DFT results

- bare Cu(100) surface, N atom (bonded to 2 C and Si, and to Cu of the surface; one of 2 alike) of intact adsorbed SiMe2(NMe2)2, adsorption density 0.99 nm⁻²: r²SCAN ΔSCF on r²SCAN+rVV10 geometries (remark: its lab check passed, but had no case like this; the hole is probably overscreened in this small cell) N 1s binding energy (referenced to the Fermi level, calibrated to one measured line) 399.67 eV